First-principles data

Compound & Case & Method & Remark & Result \\
\hline
amorphous Si$_3$N$_4$ with surface densities of 4.3 NH$_2$ and 4.3 NH per nm² & reaction [C6H5S]* + Mo(CO)6 → [C6H5S]Mo(CO)5* + CO at a full inhibitor layer of benzenethiol (bound by PhSH + NH2* → C6H5S* + NH3; 3.4 per nm²), less one molecule per cell,, 1.16 nm² supercell, gas pressure 10 Pa & transition-state theory on rev-vdW-DF2//r2SCAN+rVV10 & not checked against measurements; from a constrained structure, not a true saddle; its edge-sharing tetrahedra may be unusually reactive; one patch of a glass that a learned potential made; the slab has a lower form; with estimated vibrations & log10(net TOF / s⁻¹) at 150 °C, without competing reactions -24.5; log10(net TOF / s⁻¹) at 250 °C, without competing reactions -20.0; log10(net TOF / s⁻¹) at 350 °C, without competing reactions -16.9 \\
amorphous Al2O3 with 7.2 OH per nm² & trimethylaluminium adsorbed on a full inhibitor layer of acetic acid (bound by AcOH + OH* → C2H3O2* + H2O; 5.4 per nm²), less one molecule per cell,, 1.11 nm² cell & transition-state theory on r2SCAN+rVV10 & not checked against measurements; one patch of a glass that a learned potential made; the reference layer relaxed to a lower form; the slab has a lower form; with estimated vibrations & Arrhenius activation energy of molecular desorption at 250 °C 1.47 eV; log10 of the attempt frequency for molecular desorption in s⁻¹ at 250 °C 19.4; log10(k$_{des}$/s⁻¹) for molecular desorption at 150 °C 1.8; log10(k$_{des}$/s⁻¹) for molecular desorption at 250 °C 5.2; log10(k$_{des}$/s⁻¹) for molecular desorption at 350 °C 7.4 \\
Ru single atom + V_Se(top) in free-standing 1T-PtSe$_2$ monolayer & - & r2SCAN+rVV10 & this method missed its lab check & maximum binding energy over all sites, relative to the free atom (positive = bound) 5.20 eV; energy change on moving one Ru atom from the bulk to its most stable site 1.47 eV; ΔE at the most stable site, relative to an adatom on the defect-free sheet -2.18 eV \\
V + Ni system (two neutral atoms in free space) & different orbitals for different spins, lowest state found & scalar-relativistic Hartree-Fock & unlike r2SCAN's & N↑ − N↓ at 0.25 Å separation 3 \\